Computed values

## PtLaAs(110) (No. 109), 4.5 Å film
TM results
density of states within about 0.2 eV of the Fermi level: 0.598 states/eV per atom

## Ga<sub>2</sub>AgSc<sub>2</sub> (No. 12)
r2SCAN+SOC results
density of states within about 0.2 eV of the Fermi level: 0.512 states/eV per atom

## V<sub>2</sub>Ti<sub>2</sub>C<sub>3</sub>(010) (No. 12), 6.0 Å film
DFT-HSE06 results
density of states within about 0.2 eV of the Fermi level: 0.271 states/eV per atom
spin polarisation near the Fermi level: 34.30 %
largest spin moment on one atom: 1.300 μB

## α-AuTi
r2SCAN+SOC results
density of states within about 0.2 eV of the Fermi level: 0.509 states/eV per atom
mean Fermi velocity: 4.314 10⁵ m/s

## GaCuV<sub>2</sub>(010) (No. 11), 9.4 Å film
DFT-r2SCAN results
density of states within about 0.2 eV of the Fermi level: 0.669 states/eV per atom

## Al<sub>2</sub>Pd<sub>5</sub>La(100) (No. 139), 10.4 Å film
HSEsol results
density of states within about 0.2 eV of the Fermi level: 0.358 states/eV per atom

## Mg3PdZn, (110) film, about 9 Å thick (on the ordered crystal's own axes), with In for the outermost Mg
DFT-r2SCAN results
density of states within about 0.2 eV of the Fermi level: 0.346 states/eV per atom

## NiHfAs2 (P4/nmm)
DFT (LDA) results
density of states within about 0.2 eV of the Fermi level: 0.482 states/eV per atom
shear modulus (Hill average): 68.55 GPa
Young's modulus (Hill average): 179.5 GPa
elastic constant C11: 239.7 GPa
elastic constant C12: 110.3 GPa
elastic constant C13: 122.9 GPa

## neptunium monosulfide(001) (No. 225), 13.5 Å film
PBEsol+D4 results
density of states within about 0.2 eV of the Fermi level: 3.195 states/eV per atom
spin polarisation near the Fermi level: 85.54 %
largest spin moment on one atom: 3.378 μB

## NbYSi(100) (No. 139), 5.9 Å film
DFT-r2SCAN results
density of states within about 0.2 eV of the Fermi level: 1.004 states/eV per atom

## Mg4AgIn5 (P4/mmm)
r2SCAN+SOC results
density of states within about 0.2 eV of the Fermi level: 0.319 states/eV per atom

## Nb2Si (I4/mcm), (101) surface, 9.8 Å film
r2SCAN+SOC results
density of states within about 0.2 eV of the Fermi level: 0.782 states/eV per atom

## CuPt<sub>2</sub>Hf, (100) slab, about 8 Å thick ({110} on the underlying tetragonal axes)
DFT-HSE06 results
density of states within about 0.2 eV of the Fermi level: 0.679 states/eV per atom

## Sc<sub>2</sub>MgGe<sub>2</sub>(100) (No. 127), 13.9 Å film
DFT-HSE06 results
density of states within about 0.2 eV of the Fermi level: 0.228 states/eV per atom

## PdNb<sub>3</sub>, (010) slab, about 9 Å thick ({110} on the underlying cubic axes), with Zr for the outermost Nb
DFT-r2SCAN results
density of states within about 0.2 eV of the Fermi level: 1.167 states/eV per atom

## SnAg<sub>4</sub>Sb(110) (No. 123), 5.2 Å film
r2SCAN+D3(BJ) results
remark: doubtful: the average over energy may be far from the value at the Fermi level itself, and can even change the other way
density of states within about 0.2 eV of the Fermi level: 0.400 states/eV per atom